Calculated properties

compound  case  theory  shortest bond from adsorbate Ir to surface Al [Å]
atomic Ir adsorbed on Al/Ir-terminated IrAl(110) precovered with 15.6 Al per nm²  slab cell with a surface area of 1.02 nm²  rev-vdW-DF2  2.34